a single V adatom on Zn(0001) by transition-state theory on r2SCAN+rVV10 (remark: this method missed its lab check on barriers; only a scale, as the barrier is under 3 kT) => adatom hop rate per path along the easy diffusion direction at 400 °C 4e+11 s⁻¹
monoclinic (P21/c) HfO2 with Sn on 6.25% of the cation sites, clamped to the polar phase's (111) plane at 0% biaxial strain, in its own lowest orientation, one quasi-random Hf30Sn2O64 cell by LDA (remark: not checked against measurements; the monoclinic phase is strongly distorted) => relative energy (polar Pca2_1 film = 0) 45.3 meV per formula unit
low-density amorphous structure of InGaZnO4 at 5.53 grams per cubic centimetre, O atom (of a hydroxyl; neighbours In at 2.18 Å (which has 6 O), In at 2.25 Å (6 O); H at 0.967 Å; 0.97 Å from the defect) at interstitial H (charge +1; as a hydroxyl; nearest metals In at 2.7 Å, In at 2.8 Å, In at 3.0 Å, Ga at 3.2 Å and Ga at 3.3 Å) by r2SCAN with a full core hole (remark: such values missed their lab check; a learned potential made the glass; includes a lasting rearrangement of the glass) => shift in the O K-edge absorption threshold with respect to the same atom without the defect 1.53 eV, shift in the center of gravity of the O K-edge absorption relative to the same atom without the defect 0.66 eV
one Zn atom on suspended single-layer 1H-WSe2 with a vacancy cluster of one W plus its six nearest-neighbour Se atoms by r2SCAN+rVV10 (remark: not checked against measurements; the empty opening is metastable; the atom falls into the opening, which then holds it; leaving the opening costs more) => ΔE‡ for passage through the sheet, relative to the landing site 0.00 eV